Simulation summary

When a CoAl(001)/KNbO₃(001)/CoAl(001) capacitor (P4mm film, Co-terminated electrodes) under short-circuit boundary conditions (16 cation planes thick, ending in NbO2 below and KO above, CsCl-type CoAl strained to fit the film, abrupt single-domain model, polarized toward the top interface, at the interface that the polarization points away from) is calculated with r²SCAN+rVV10 (remark: not checked against measurements), the number of contacts from film Nb to electrode Al, normalized by interface area is 6.3 per nm², the minimum d(Nb–Al) across the interface (film Nb, electrode Al) is 3.25 Å and the average Nb(film)–Al(electrode) contact distance is 3.25 Å. We ran r²SCAN+rVV10 on the etch step (*Si)SiI3 + I(g) → *Si• + SiI4(g) (I• breaking the last Si-Si back bond; once the site has reacted with 2 HI) on mono-H-terminated Si(111), one H per top-layer Si (A = 1.15 nm² per surface cell) (remark: this method missed its lab check on barriers; its electronic state is in doubt; other bonds change too; semilocal DFT tends to lower or remove radicals' barriers; the path was followed in a higher electronic state) and found that its activation energy from the adsorbed state is 1.17 eV and its energy barrier of the back reaction from the adsorbed products is 2.58 eV. When the cleavage by OH⁻ with N(CH₃)₄⁺ of the Si–O bond of Si(NH₂)(OH)₂–OSiH₃, a silicon oxynitride cluster, in aqueous medium (3 extra explicit H2O, [preassociated etchant] = 1 M, associative mechanism) is calculated with ωB97M-V/SMD//B3LYP-D4 (remark: this method missed its lab check), the ΔG(separated reactants → reactant complex) at 25 °C is -14.5 kJ mol⁻¹, the Gibbs free energy change at 25 °C from the separated reactants to transition state 1 (Si-O bond-forming step) is 36.1 kJ mol⁻¹, the Gibbs free energy of the first intermediate (adduct) relative to the separated reactants at 25 °C is 2.8 kJ mol⁻¹, the relative Gibbs energy of TS2 (hydrogen transfer, 25 °C, separated reactants as zero) is 16.2 kJ mol⁻¹, the second-intermediate free energy referenced to the free reactants (adduct, 25 °C) is -3.6 kJ mol⁻¹ and the G(INT3, adduct) − G(separated reactants) at 25 °C is -14.1 kJ mol⁻¹. We ran PW6B95-D3(BJ)//ωB97X-D3(BJ) on an intermediate in the gas-phase ligand-exchange reaction SnCl₂ + Al(C₂H₅)₃ → Sn(C₂H₅)Cl + Al(C₂H₅)₂Cl (singlet state, old and new bonds both present) (remark: not checked against measurements) and found that its relative enthalpy at 298 K (vs. separated reactants) is -96.8 kJ mol⁻¹. We ran r²SCAN on HSE06 geometries on the point defect Os_Zr in baddeleyite (ZrO₂) (charge -1, spin 1/2, about C1 symmetry, nucleus: Os with 6 O at 2.01 to 2.21 Å, part of the defect and with the most spin) and found that its integrated spin magnetization in the atom's Voronoi volume is 0.803 electrons. When the reaction Ru(CH3)Cp(CO)2* + O* → Ru(CH3)(CO)2* + cyclo[CH(O)CHCHCHCH]* on Ru(0001) is calculated with harmonic transition-state theory on optB88-vdW//rev-vdW-DF2 (remark: the same calculation in rev-vdW-DF2 missed its lab check on barriers; a ligand is bound by another atom than usual; only an estimate, as no saddle converged), the log10 of the reverse reaction rate per site in s⁻¹ at unit coverages and 300 °C is 1.9. We ran harmonic transition-state theory on RPBE//rev-vdW-DF2 on the reaction Cu(dmap)2* → Cu(CH3N(CH3)CH2C(CH3)O)(dmap)* + H* on Al/Cu-terminated θ-CuAl2(101) (dmap: 1-dimethylamino-2-propoxide) (remark: the barrier may be far too high, as the path may not begin at the reactant's lowest pose; it probably has a faster way to split) and found that its log10 of the reactive uptake coefficient per gas-surface collision at T = 300 °C is 0.0. When a (111)-stacked superlattice of perovskite-structured BaTiO₃ and BaSnO₃ (repeated bilayers of 3 and 1 cation planes, free of stress, C2 symmetry, pseudocubic axes a, b, c from shortest to longest) is calculated with r²SCAN+rVV10 (remark: not checked against measurements), the lattice constant a is 4.012 Å, the unit-cell edge length b is 4.029 Å, the c-axis length is 4.029 Å, the V per formula unit is 65.12 Å^3, the mean bridging-anion bond angle between neighbouring octahedra is 176.5 ° and the maximum deviation from 90° of the angles between lattice vectors is 0.1 °. When the point defect Ag_Si in 4H-SiC (No. 186) (4H polytype, charge -2, spin 1/2, on the hexagonal site of Si, about C1 symmetry, nucleus: Ag with 4 C at 2.14 to 2.16 Å, part of the defect, 2.15 Å from the atom with the most spin) is calculated with hybrid DFT (HSE06), the integrated spin magnetization in the atom's Voronoi volume is 0.198 electrons, the Ns↑ − Ns↓ in the atom's PAW sphere is -0.003 electrons, the p-projected spin magnetization within the atom's PAW sphere is 0.023 electrons, the d-orbital spin population in the atom's PAW sphere is 0.130 electrons and the f component of the site's PAW-sphere spin magnetisation is 0.001 electrons. We ran harmonic transition-state theory on r²SCAN+rVV10//rev-vdW-DF2 on cleavage of iodine from surface-bound SiCl₂I, with SiCl₂ and I both staying adsorbed, on Mo₅Si₃(110) terminated by silicon (remark: the same calculation in rev-vdW-DF2 missed its lab check on barriers; the saddle is mainly another motion than the bond's breaking) and found that its log10 kf(200 °C) in s⁻¹ is 12.7, its log10 kf(300 °C) in s⁻¹ is 12.7, its log10 kf(400 °C) in s⁻¹ is 12.7 and its log10 of the reverse reaction rate per site in s⁻¹ at unit coverages and 300 °C is 0.2. We ran HSE06 ΔSCF on r²SCAN+rVV10 geometries on an O atom (in a molecule with no bond to the surface; bonded to C and Hf) of intact adsorbed Hf(MeCp)2Me(OMe) on am-SiO₂ with a surface concentration of 4.1 Si-CH₃ moieties per nm² (adsorbed at an areal density of 0.69/nm²) (remark: its lab check passed, but had no case like this; one small patch, and a learned potential made the glass) and found that its O 1s core-level shift with respect to the substrate line is -1.87 eV. When Zn2SnO4 (P4122) with Ta on 12.5% of the Sn sites (1.5×10²¹ cm⁻³) (periodic array of neutral dopants, at the undoped r2SCAN lattice, no spin-orbit coupling) is calculated with LAK on r²SCAN geometries (remark: not checked against measurements), the average energy above the valence band maximum of the Ta d level in the conduction band is 4.51 eV, the Ta d-band minimum in the conduction band (relative to EV) is 4.10 eV, the upper edge of the tantalum d resonance in the conduction band with respect to the valence-band maximum is 5.02 eV, the filling factor of the Ta d level inside the conduction band (CB) is 0.0 % and the weight on the Ta site of the Ta d level in the CB is 64 %. We ran DFT (r2SCAN) on metastable RuAl(110)/O-terminated α-quartz SiO₂(0001) coincidence interface with W substituting for Al (ground-state solute site, one solute per 1.26 nm² of interface, lattice-matched at 10:6 surface cells with a 0° twist, SiO₂ strained by 1.1% and -1%) (remark: an idealized interface, with no sites tried inside the SiO2; the partner has distorted; the clean interface may be only metastable; may not be fully relaxed; the host has moments that may be an artifact; the interface was relaxed in a higher electronic state) and found that its distance between the tungsten solute and its closest ruthenium neighbor is 2.46 Å, its distance between the tungsten solute and its closest aluminum neighbor is 3.01 Å, its net Bader charge of the W solute is 0.96 e and its Voronoi volume of the W solute is 14.7 Å^3. When the reaction Ir(C2H4)2(Cp)* → Ir(cyclo[CCHCHCHCH])(C2H4)2* + H* on Ir(111) is calculated with harmonic transition-state theory on rev-vdW-DF2 (remark: this method missed its lab check on barriers; the barrier may be too low, as DFT didn't follow the whole path; no saddle, as the path falls straight to the products), the log10 kf(200 °C) in s⁻¹ is 11.9, the log10 kf(300 °C) in s⁻¹ is 12.1 and the log10 kf(400 °C) in s⁻¹ is 12.3. When Mg substituting for Rh at the Σ3 (112)[11̄0] symmetric tilt grain boundary in RhAl with the CsCl structure (one segregated atom for every 0.87 nm² of boundary) is calculated with RPBE (remark: not checked against measurements), the effect of solute on work of separation, per solute atom, Rice-Wang (positive = cohesion-enhancing, negative = embrittling), ground-state solute site on either fracture surface is -1.44 eV. When a surface Si atom (bonded to 4 Ni and Si, and to O of the adsorbate; 0.1 Å above the adsorbate-free surface's top heavy atom; one of 2 alike) beside intact adsorbed SO2 on NiSi(010) (clean surface, Pnma indexing, b = shortest axis) (adsorbed at an areal density of 0.89/nm²) is calculated with RPBE ΔSCF on r²SCAN+rVV10 geometries (remark: its lab check passed, but had no case like this; the thin slab distorts; the surface is metastable, as it has a lower form), the Si 2p3/2 binding energy (referenced to the Fermi level, calibrated to one measured line) is 99.91 eV and the Si 2p3/2 core-level shift with respect to the substrate line is 0.23 eV. We ran RPBE on r²SCAN geometries on dissolved Ga in Mo2C (Pbcn) (rich limits set by the pure elements or spontaneous vacancies, ignoring other compounds) (remark: not checked against measurements) and found that its equilibrium Ea for interstitial diffusion from the ground-state site, Mo-rich is 4.09 eV and its equilibrium Ea for interstitial diffusion from the ground-state site, C-rich is 4.36 eV. We ran BEEF-vdW on rescaled rev-vdW-DF2 geometries on a single Zr-for-Al substitution 2.1 Å under the mixed Al–Ni termination of NiAl(110) (remark: the same calculation in rev-vdW-DF2 missed its lab check on pure metals) and found that its substitution energy E_sub (Zr on the Al site, elemental solid reference states) is 0.79 eV and its segregation energy relative to the equivalent site 4.2 Å below the surface (negative if this site is favored) is -0.27 eV. We ran rev-vdW-DF2 on SiHF₃* dissociation to SiF₃* + H* on the CoSi₂(110) surface exposing both Co and Si (remark: it probably has a faster way to split) and found that its Si-H bond length in the transition state (breaking bond) is 1.60 Å, its ν‡ (magnitude of the imaginary frequency, fixed slab) is 183 cm-1, its net atomic Bader charges summed over the adsorbate in the transition state is -0.26 e and its zero-point energy correction to the forward activation energy is -0.09 eV. We ran DFT (r2SCAN) on a V_O–H complex near the o-Hf₀.₅Zr₀.₅O₂(100)/a-SiO₂ interface (in orthorhombic Hf₀.₅Zr₀.₅O₂, 1.8 Å from interface 2) (remark: one site in one model; the passivant doesn't stay bonded at the defect; its depth differs with its charge; this method missed its lab check) and found that its length of the O-H bond, charge +3 is 0.968 Å, its oxygen–hydrogen harmonic stretching wavenumber, charge state +3 is 3695 cm-1, its anharmonic O-H stretch wavenumber, charge state +3 is 3506 cm-1, its harmonic O–D stretching frequency, charge state +3 is 2690 cm-1 and its anharmonic O-D LVM wavenumber, q = +3 is 2589 cm-1. We ran DD-PBE0 on HSE06 geometries on the Si_In–Zn_In center in bixbyite In₂O₃ (charge +1, spin 1/2, on the In site with 6 O at a mean 2.19 Å and the In site with 6 O at a mean 2.19 Å, about C1 symmetry, nucleus: In with 6 O at 2.12 to 2.33 Å, 2.12 Å from the atom with the most spin) (remark: a lower, rearranged state exists) and found that its CQ(¹¹⁵In) is -85.5 MHz and its integrated spin magnetization in the atom's Voronoi volume is -0.009 electrons. We ran rev-vdW-DF2 on adsorbed Mo(C₆H₆) on Mo(110) with preadsorbed O at 11.4 atoms/nm² (lateral cell area: 1.75 nm²) (remark: this method missed its lab check on clean surfaces; the layer rearranges into a higher form than its reference, and a lower one may exist; an adsorbate's ring lies on the surface, and has nearly left its metal; the layer has a lower arrangement that the search missed; the clean surface was searched harder than the layer; the clean surface's cell may differ in width; it binds differently on the clean surface) and found that its E_ads − E_ads(clean surface), positive if weaker is 1.13 eV. When N vacancy close to the Si(111)/Si₃N₄ interface (at a depth of 4.5 Å in amorphous Si₃N₄ from interface 1, 3-fold coordinated by Si) is calculated with hybrid DFT (HSE06) (remark: one site in one model; shallow levels aren't counted), the ground-state charge state in the p-type limit (EF at the Si VBM) is 1 e and the stable charge state with the Fermi level at the conduction band minimum of Si is -1 e. When gaseous AsS (name: arsenic monosulfide) is calculated with binary-encounter-Bethe (BEB) theory on G0W0 levels//ωB97X-D3(BJ) (remark: not checked against measurements), the ionization rate constant Kiz for Maxwellian electrons at Te = 2 eV is 5.5e-16 m³/s, the ionization rate constant Kiz for Maxwellian electrons at Te = 3 eV is 3.4e-15 m³/s, the ionization rate constant Kiz for Maxwellian electrons at Te = 5 eV is 1.8e-14 m³/s and the ionization rate constant Kiz for Maxwellian electrons at Te = 10 eV is 7.5e-14 m³/s.